First-principles data

formula & space group & system & theory & remark & work function [eV] \\
\hline
Ti-Ru-Al compound Ti₃Ru₄Al & - & (100) film, ~9 Å slab cut parallel to the {110} planes of the cubic parent structure & DFT (PBEsol) & - & 4.66 \\
indium gallium nitride (In₂GaN₃) & P3̄m1 & (101̄0)-oriented surface, slab thickness = 8.3 Å & vdW-DF & - & 4.91 \\
nickel tin selenide (Ni₆SnSe₂) & I4mm & (100)-oriented surface, slab thickness = 5.5 Å & r2SCAN meta-GGA & - & 4.67 \\
Zr-Ni-Zn compound ZrNi₃Zn₂ & P3̄m1 & (101̄0)-oriented surface, slab thickness = 10.8 Å & HSE06 hybrid DFT & - & 4.05 \\
Sc-Au compound ScAu₃ & Pmmn & (100)-oriented surface, slab thickness = 4.8 Å & DFT (PBEsol) & - & 4.60 \\
iridium rhodium zinc silicide (IrRhZn₄Si₂) & P6̄m2 & (112̄0)-oriented surface, slab thickness = 6.0 Å & HSE06 hybrid DFT & doubtful: the cell's symmetry or starting geometry may have kept it from a lower structure & 4.76 \\
hafnium arsenide (Hf₂As) & P6̄2m & (101̄0)-oriented surface, slab thickness = 18.7 Å & r2SCAN meta-GGA & - & 3.97 \\
Pd-Au-Ag compound PdAu₄Ag₄ & I4/mmm & (110)-oriented surface, slab thickness = 12.2 Å & r2SCAN meta-GGA & - & 4.58 \\
Hf2Pt2InSb & I-42d & (110) surface, 8.9 Å film & r2SCAN+D3(BJ) & - & 4.29 \\
Hf₂TaSe₃Te₃ & Cm & sheet, layer count 1 & r2SCAN+D3(BJ) & - & 4.75 \\
Ca-La-Cu-Ga compound CaLaCuGa & - & (110) film, approx. thickness 10 Å, Sr instead of the outermost Ca & DFT (PBEsol) & - & 2.79 \\
Sc2Pd2Ag & P4/mbm & (100) surface, 11.0 Å film & DFT (PBEsol) & - & 3.66 \\
Ba-Pt-Pd-In compound BaPtPdIn₂ & P4/nmm & (100)-oriented surface, slab thickness = 4.7 Å & WC & - & 2.42 \\
Y-Au-In compound YAu₂In & - & (110) film, approx. thickness 7 Å, Cu instead of the outermost Au & HISS & - & 3.73 \\
Sr-Cu-Ga compound Sr₃Cu₂Ga₇ & C2/m & (100)-oriented surface, slab thickness = 13.7 Å & r2SCAN+rVV10 & - & 3.15 \\
Zr-Au-Ag compound Zr₄AuAg & P4/mmm & (110)-oriented surface, slab thickness = 4.6 Å & SG4 & - & 3.87 \\
V-Ru compound V₃Ru₂ & P4/mmm & (110)-oriented surface, slab thickness = 6.3 Å & r2SCAN+rVV10 & - & 4.79 \\
Ti-Cu compound TiCu₂ & Cmcm & (100)-oriented surface, slab thickness = 11.8 Å & r2SCAN+D3(BJ)-ATM & - & 4.87 \\
K₂N₂Cl & - & (010) film, about 8 Å thick, orientation given in the ordered crystal's axes, with rubidium in place of the outermost potassium & DFT (PBEsol) & - & 1.51 \\
Pd-Au-Sn compound Pd₄AuSn & C2/m & (110)-oriented surface, slab thickness = 10.7 Å & HSE06 hybrid DFT & - & 4.70 \\
niobium tungsten titanium oxide (Nb₂WTiO₈) & Cmmm & (010)-oriented surface, slab thickness = 6.9 Å & HSE06 hybrid DFT & doubtful & 3.99 \\
tantalum tungsten titanium carbide (Ta₂WTiC₄) & - & (100) film, approx. thickness 9 Å, Zr instead of the outermost Ti & r2SCAN meta-GGA & - & 3.33 \\
titanium tungsten boride (Ti₂WB₂) & - & (100) film, about 9 Å thick, orientation given in the ordered crystal's axes, with scandium in place of the outermost titanium & optB86b-vdW & - & 3.58 \\
Ba4SbBiO & I4mm & (100) surface, 13.0 Å film & DFT (PBEsol) & - & 2.62 \\